formula  symmetry  system  method  remark  substitution energy [eV]
Mo$_{2}$S$_{3}$Se  P3m1, #156  point defect Cl$_\text{S}$ (site 1 of 3), substitution level 1/12  DFT (PBEsol)  doubtful: it includes the strain energy of another functional's geometry  1.1
NbYO$_{4}$  P2$_{1}$, #4  point defect La$_\text{Y}$, substitution level 1/4  DFT (PBEsol)  -  0.6
Al$_{6}$WTi  P4/mmm, #123  vanadium atom occupying a tungsten lattice site, substitution level 1/4  MACE-MPA-0 (machine-learned potential)  -  -0.3
GeSn$_{3}$O$_{8}$  Immm, #71  point defect N$_\text{O}$ (site 3 of 3), substitution level 1/16  DFT (PBEsol)  doubtful: it includes the strain energy of another functional's geometry  4.4
ZrTiN$_{2}$  R$\bar{3}$m, #166  point defect O$_\text{N}$, substitution level 1/14  DFT (PBE)  -  -1.7
epsilon-InSe  -  point defect Pb$_\text{In}$ (site 2 of 2), substitution level 1/16  PET-OMat-S+D3(BJ) (machine-learned potential)  -  1.1
Pb$_{2}$SSe  R$\bar{3}$m, #166  point defect P$_\text{S}$, substitution level 1/7  DFT (PBE)  -  1.9
FeGa  Pm-3m  Pb substituting for Ga, 1 in 16  SevenNet-l3i5 (machine-learned potential)  -  2.6
TiTa$_{2}$C$_{3}$  I4/mmm, #139  point defect Nb$_\text{Ti}$, substitution level 1/5  DFT (PBEsol)  -  0.8
AlGaLi$_{2}$O$_{4}$  C2/m, #12  point defect Zn$_\text{Ga}$, substitution level 1/4  PET-OMat-S (machine-learned potential)  -  2.7
NbSi5C6  P3m1  P substituting for C (site 4 of 6), 1 in 24  r2SCAN meta-GGA  -  1.8
cubic Mg$_{3}$P$_{2}$  -  point defect As$_\text{P}$ (site 2 of 2), substitution level 1/16  DFT (PBE)  -  0.2